DFT results

According to PET-OMAD-S (machine-learned potential), W₃CAs in #63 has an average volume per atom of 13.5 Å³ per atom.
At the PBEsol level, Zn₂CdMg₄STe₆ in #8 shows an average volume per atom of 30.2 Å³ per atom.
According to PBEsol, Pt₄Ni₃Ga in #139 has an average volume per atom of 13.2 Å³ per atom.
According to optB88-vdW, CaAu₂SiSe₄ in #23 has an average volume per atom of 26.4 Å³ per atom.